Computed values

[one-shot HSE06 on r2SCAN+rVV10 orbitals and geometries] a free-standing (101) film of 8 cation layers cut from tetragonal (P42/nmc) ZrO2, indexed on a 3.6 × 3.6 × 5.2 Å cell, with 4 × (O replaced by 2 F) on each face per 45 Å² cell (remark: not checked against measurements; it may have no barrier to the lower form; only metastable; the k-mesh can miss a band edge): lower-vacuum-level-side electron affinity = 3.53 eV
[r2SCAN+rVV10] free-standing α-PbO2-type (Pbcn) TiO2(110) slab with 4 cation layers, reference cell for hkl: 4.5 × 5.5 × 4.9 Å, adsorbate loading per face: 2 H2O per 35 Å² (remark: not checked against measurements; sensitive to the arrangement of H; the k-mesh can miss a band edge): electron affinity from the bulk CBM, averaged over both surfaces = 4.78 eV
[r2SCAN+rVV10] Pca2_1 HfO2 (101) slab in vacuum (5 cation layers), polar c axis, bare surfaces (remark: not checked against measurements; it may have no barrier to the lower form; only metastable; the k-mesh can miss a band edge): χ (P⁺ surface) = 1.61 eV